rev-vdW-DF2 predicts that Zn(C2H5)2* on Cl-precovered Ru(0001), 5.9 Cl nm⁻² (simulation cell of 1.02 nm² in the surface plane) (remark: an adsorbed state may be short-lived; only a state on top of the layer, and a chemisorbed one may have been missed) has a Zn-C bond length within the adsorbate of 1.95 Å and a C-C bond length within the adsorbate of 1.53 Å.